LAK on r2SCAN geometries run on non-crystalline In–Ga–Zn oxide with [In]:[Ga]:[Zn] = 1:3:6, Zn atom (bonded to 5 O at 1.94 to 2.20 Å), quenched, defect-free, sample ID 2 (remark: such values missed their lab check; a learned potential made the glass; the sign means little, as η is near 1) finished: nuclear quadrupole coupling constant C_Q of ⁶⁷Zn = -8.8 MHz
LAK on r2SCAN geometries run on non-crystalline In–Ga–Zn oxide with [In]:[Ga]:[Zn] = 2:1:1, Zn atom (bonded to 4 O; 3.96 Å from the defect) at interstitial H (charge +1; as a hydroxyl; nearest metals In at 2.6 Å, Ga at 2.6 Å, In at 2.6 Å, Ga at 2.6 Å and In at 2.9 Å) (remark: such values missed their lab check; a learned potential made the glass; includes a lasting rearrangement of the glass) finished: nuclear quadrupole coupling constant C_Q of ⁶⁷Zn = 29.4 MHz
LAK on r2SCAN geometries run on InGaZnO4 in the amorphous phase, Zn atom (bonded to 4 O and 1 H; to 4 O without the defect; 1.65 Å from the defect) at an O vacancy holding two H (charge 0; as two H on metals; the missing O was bonded to 1 Ga and 2 Zn; nearest metals Zn at 1.5 Å, Zn at 2.7 Å, Zn at 2.8 Å, Zn at 3.5 Å and Ga at 3.5 Å) (remark: such values missed their lab check; a learned potential made the glass; the structure isn't a minimum in HSE06; includes a lasting rearrangement of the glass; the sign means little, as η is near 1) finished: nuclear quadrupole coupling constant C_Q of ⁶⁷Zn = -16.3 MHz
r2SCAN run on non-crystalline In–Ga–Zn oxide with [In]:[Ga]:[Zn] = 1:1:4, Zn atom (bonded to 4 O; 3.24 Å from the defect) at an O vacancy holding one H (charge +1; as H on metal; the missing O was bonded to 1 Ga and 2 Zn; nearest metals Ga at 1.7 Å, Zn at 1.9 Å, Zn at 2.9 Å, Ga at 3.4 Å and Zn at 3.4 Å) (remark: such values missed their lab check; a learned potential made the glass) finished: nuclear quadrupole coupling constant C_Q of ⁶⁷Zn = 14.7 MHz, asymmetry parameter of the nuclear quadrupole interaction = 0.86